DFT results

Calculations on wurtzite-structure AlN containing 8.33 at.% calcium and 8.33 at.% zirconium relative to total cations ((0001) layer biaxially strained by +1%, one quasi-random Al40Ca4Zr4N48 structure, one polar domain) with r2SCAN+rVV10 yield a piezoelectric tensor component e33 at fixed internal coordinates of -0.43 C m⁻², an internal-strain contribution to the piezoelectric constant e33 of 2.40 C m⁻² and a C33 (clamped-ion) of 401 GPa.
Calculations on gaseous WOF4(NH2Me) with PBE0-D3(BJ) yield a magnitude of the dipole moment of 5.11 D, a highest occupied molecular orbital eigenvalue, ε_HOMO of -9.35 eV, a computed HOMO-LUMO energy gap of 6.28 eV, an E_ZPVE of 212.2 kJ mol⁻¹, a standard molar entropy S°_m(298 K) of 427 J/(mol K) and a harmonic frequency of the mode with the highest IR intensity of 667 cm-1.
Calculations on substitutional tin on the arsenic site (SnAs) in cubic BAs ([defect] = 1×10²⁰ cm⁻³, q = -1, ignoring scattering from mobile carriers) with PBEsol (partly with r2SCAN force constants) + T-matrix and Boltzmann transport (remark: the same calculation in r2SCAN missed its lab check on dopants that give free carriers) yield a mean defect-induced phonon scattering rate at 1.5 THz of 0.14 ns⁻¹, a mean defect-induced phonon scattering rate at 2 THz of 0.60 ns⁻¹, a mean defect-induced phonon scattering rate at 3 THz of 9.5 ns⁻¹, a mean defect-induced phonon scattering rate at 4 THz of 84 ns⁻¹, a mean defect-induced phonon scattering rate at 6 THz of 35 ns⁻¹ and a mean defect-induced phonon scattering rate at 8 THz of 25 ns⁻¹.
Calculations on aqueous [WF6(OH)]⁻ (capped octahedral, singlet) with B3LYP-D4/C-PCM with no outer waters yield an O–H bond length for the most positively charged H of 0.974 Å, a ZPE correction of 71.5 kJ mol⁻¹ and a coordination number of tungsten of 7.
With DFT-HSE06, we obtain for substitutional phosphorus on the nitrogen site (PN) in wurtzite AlN (space group P63mc, #186) (atoms exchanged with reservoirs of the pure elements) (remark: not checked against measurements) a formation energy for E_F in the middle of the band gap of 4.22 eV, an energetically most favorable charge state, Fermi level halfway between VBM and CBM of 0.00 e, a defect formation energy at the valence band maximum (q = +2) of 2.73 eV, a defect formation energy at the valence band maximum (q = +1) of 3.29 eV and a defect formation energy at the valence band maximum (q = 0) of 4.22 eV.
With a collision-limit estimate on ωB97M-V//PBE0-D3(BJ), we obtain for the gas-phase reaction [Ti(NHMe)4]2 → 2 Ti(NHMe)4 (remark: not checked against measurements; at the collision or kT/h limit) a maximum possible log10 k∞ at 300 °C, k∞ in s⁻¹ of 13.1 and a maximum possible log10 k∞ at 400 °C, k∞ in s⁻¹ of 13.1.
Calculations on the reaction H2* → 2 H* on Al/Ni-terminated NiAl(110) precovered with 8.5 Cl per nm² (0.94 nm² surface supercell) with r2SCAN+rVV10//rev-vdW-DF2 (remark: the same calculation in rev-vdW-DF2 missed its lab check on clean surfaces' barriers) yield an activation energy from the adsorbed reactant of 0.62 eV, a reverse activation barrier from the separately adsorbed products of 0.19 eV, an E_TS relative to the gas-phase reactant of 0.58 eV and a transition-state energy relative to that on the clean surface, both referenced to the gas phase of 0.61 eV.
With HSE06 on r2SCAN geometries, we obtain for a Ga atom (with a share of the trapped electrons; neighbours O at 1.94, 2.01, 2.06 and 2.10 Å; nearest metal Ga at 2.44 Å; 1.48 Å from the defect) at an O vacancy holding one H (charge -1; as H on metal; the missing O was bonded to 3 Ga; nearest metals Ga at 1.5 Å, Ga at 1.6 Å, Ga at 2.1 Å, Ga at 2.7 Å and Ga at 3.4 Å) in amorphous In-Ga-Zn oxide (In:Ga:Zn = 1:4:1) (remark: such values missed their lab check; a learned potential made the glass; metals trap two of the electrons, and in HSE06 such forms are almost never as stable as charge +1) a ⁷¹Ga quadrupole coupling C_Q (eQV_zz/h) of -16.3 MHz and a quadrupolar asymmetry parameter η_Q of 0.08.
Calculations on RhAl (space group Pm-3m) with PBEsol + non-self-consistent spin-orbit coupling on rescaled r2SCAN geometries yield a bulk N(E_F) of 0.234 states/(eV atom).
With rev-vdW-DF2, we obtain for Al(CH3CH(CH2)CH3)Br2* on Al-terminated γ-TiAl(110) a d_min(Al–Ti), adsorbate Al to surface Ti of 2.80 Å, a shortest Al_ads–Al_surf distance of 2.92 Å, a d_min(Br–Al), adsorbate Br to surface Al of 2.48 Å, a r_max(Al–Br), adsorbate-internal bonds of 2.66 Å, an adsorbate Al–C bond length of 2.00 Å and an adsorbate C–C bond length of 1.53 Å.
With DFT-r2SCAN, we obtain for an In atom (bonded to 6 O; 2.96 Å from the defect) at interstitial H (charge +1; as a hydroxyl; nearest metals Ga at 2.3 Å, In at 2.4 Å, Ga at 2.5 Å, Ga at 2.8 Å and In at 3.0 Å) in amorphous 2:1:1 indium-gallium-zinc oxide (remark: not checked against measurements; a learned potential made the glass; without the cell's charged background, about 0.2 eV higher per unit of positive charge; with the core hole its sign may differ) an initial-state In 1s core-level binding energy shift relative to the In average in the defect-free film of -0.85 eV and an In 1s BE shift (initial state only, same atom, defective minus pristine) of 0.02 eV.
With HSE06 on r2SCAN geometries, we obtain for SiGe (F-43m) with Bi on 1.56% of the Si sites (3.7×10²⁰ cm⁻³) (ordered alloy, periodic array of neutral dopants, at the undoped r2SCAN lattice, no spin-orbit coupling) (remark: not checked against measurements) an ε_F − ε_c for rigid undoped-host bands at matched electron concentration of 0.155 eV and an electronic density of states at E_F from the undoped band structure, rigidly filled with the same number of conduction electrons of 3.6e+21 per eV per cm³.
Calculations on the zirconium–vacancy complex (ZrSi–VSi) in low quartz (SiO2) (charge -1, spin 1/2, about C1 symmetry, nucleus: Si with 4 O at 1.61 Å, 3.26 Å from the atom with the most spin) with PBEsol on HSE06 geometries (remark: the isotropic part lacks core polarization) yield a ²⁹Si isotropic hyperfine coupling constant of 0.47 MHz and an anisotropic part b of the silicon-29 hyperfine interaction (where A∥ = a + 2b) of -0.31 MHz.
With optB88-vdW//rev-vdW-DF2, we obtain for CO on Si-terminated RhSi(011) in the MnP structure, indexed with b < a < c (remark: the same calculation in rev-vdW-DF2 missed its lab check) an adsorption energy, with more negative values meaning stronger binding of -1.23 eV and a formation energy referenced to gas-phase CH4, H2O and H2 of 1.40 eV.
With LC-ωPBE-D3(BJ)/SMD//B3LYP-D4 with no outer waters, we obtain for the ligand exchange reaction [Al(H2O)6]³⁺ + C6H5O⁻ → [Al(C6H5O)(H2O)5]²⁺ + H2O in water (ligand, in any protonation state: phenolate) (remark: the same calculation in ωB97M-V/SMD missed its lab check; the method's mean absolute error on like measurements is 8.8 log units) a log stability constant (log₁₀ K) at 25 °C of 17.0.
With RPBE//rev-vdW-DF2, we obtain for an adlayer of Cp on Si-terminated CoSi2(111) (1.12 nm² cell) (remark: not checked against measurements; the surface itself rearranges; the thin slab's top layer has slid) an E_f per adsorbate at 3.6 nm⁻² (average, referenced to CH4(g) and H2(g)) of 7.28 eV and an E_f per adsorbate at 5.4 nm⁻² (average, referenced to CH4(g) and H2(g)) of 7.75 eV.
With HSE06 on r2SCAN geometries, we obtain for an O atom (bonded to 3 Ga at 1.83 to 2.05 Å) in amorphous Ga2O3 (a-Ga2O3) (quenched structure 3, no defects) (remark: such values missed their lab check; a learned potential made the glass; the sign means little, as η is near 1) a nuclear quadrupole coupling constant C_Q of ¹⁷O of -2.65 MHz.
Calculations on gaseous TeCl(OiPr) (name: chloro(isopropoxo)tellurium) with ωB97M-V//ωB97X-D3(BJ) (remark: not checked against measurements) yield a first vertical ionization energy of 8.39 eV, a VEA of 0.38 eV, an EA_adiab of 1.96 eV and a vertical detachment energy of the anion of 3.39 eV.
With detailed balance with unit sticking on optB88-vdW//rev-vdW-DF2, we obtain for Sc(Me-amd)3 adsorbed on Al/Sc-terminated Al3Sc(111) (Me-amd: N,N'-dimethylacetamidinate) (remark: the same calculation in rev-vdW-DF2 missed its lab check on binding energies) a log10 of the rate constant for desorption in s⁻¹ at 200 °C of -5.7, a log10 of the rate constant for desorption in s⁻¹ at 300 °C of -0.7 and a log10 of the rate constant for desorption in s⁻¹ at 400 °C of 2.8.
With transition-state theory with Eckart tunneling on PBE0-D3(BJ)//ωB97X-D3(BJ), we obtain for the gas-phase abstraction TaBr5 + H → TaBr4 + HBr (remark: not checked against measurements; strong spin-orbit coupling is left out) a log10 of the bimolecular rate constant in cm³/(molecule·s) at 100 °C (high-pressure limit) of -10.3, a log10 of the bimolecular rate constant in cm³/(molecule·s) at 200 °C (high-pressure limit) of -10.2, a log10 of the bimolecular rate constant in cm³/(molecule·s) at 300 °C (high-pressure limit) of -10.1 and a log10 of the bimolecular rate constant in cm³/(molecule·s) at 400 °C (high-pressure limit) of -10.0.
With DFT-HSE06, we obtain for substitutional titanium on the silicon site (TiSi) in β-Si3N4 (charge -1, spin 1/2, about Cs symmetry, nucleus: Si with 4 N at 1.68 to 1.76 Å, 3.0 Å from the atom with the most spin, mean of 2 alike) a net spin within the atom's Voronoi cell of 0.013 electrons, a s-projected spin magnetization within the atom's PAW sphere of 0.002 electrons, a site-projected net spin of p character (PAW sphere) of 0.001 electrons and a d contribution to the site's PAW-sphere spin magnetisation of 0.003 electrons.
Calculations on an O atom (bonded to 4 In; 3.11 Å from the defect) at an O vacancy holding one H (charge -1; as H on metal; the missing O was bonded to 3 In; nearest metals In at 2.1 Å, In at 2.4 Å, In at 2.5 Å, In at 3.2 Å and In at 3.6 Å) in amorphous In2O3 (a-In2O3) with LAK on r2SCAN geometries (remark: such values missed their lab check; a learned potential made the glass; it may ionize in a larger cell; metals trap two of the electrons, and in HSE06 such forms are almost never as stable as charge +1; includes a lasting rearrangement of the glass; the sign means little, as η is near 1) yield a nuclear quadrupole coupling constant C_Q of ¹⁷O of 1.41 MHz.
Calculations on a sodium interstitial (Na_i) in BN (space group F-43m, #216) ([defect] = 1×10²⁰ cm⁻³, q = +1, ignoring scattering from mobile carriers) with PBEsol (partly with r2SCAN force constants) + T-matrix and Boltzmann transport (remark: the same calculation in r2SCAN missed its lab check on dopants that give free carriers; the defect's scattering is probably a little low) yield a mean defect-induced phonon scattering rate at 3 THz of 0.75 ns⁻¹, a mean defect-induced phonon scattering rate at 4 THz of 2.7 ns⁻¹, a mean defect-induced phonon scattering rate at 6 THz of 20 ns⁻¹, a mean defect-induced phonon scattering rate at 8 THz of 130 ns⁻¹, a mean defect-induced phonon scattering rate at 12 THz of 240 ns⁻¹ and a mean defect-induced phonon scattering rate at 16 THz of 200 ns⁻¹.
With DFT-HSE06, we obtain for substitutional boron on the silicon site (BSi) in Si2N2O (space group Cmc21, #36) (charge 0, spin 1/2, about C1 symmetry, nucleus: O with 2 Si at 1.61 to 1.64 Å, 2.73 Å from the atom with the most spin) a ¹⁷O Fermi contact term of -0.57 MHz, an anisotropic part b of the ¹⁷O hyperfine interaction (A∥ = a_iso + 2b) of -3.57 MHz, a quadrupolar coupling constant χ of oxygen-17 of -5.42 MHz, an electric field gradient asymmetry parameter of 0.01, a net spin within the atom's Voronoi cell of 0.018 electrons and a site-projected net spin of p character (PAW sphere) of 0.016 electrons.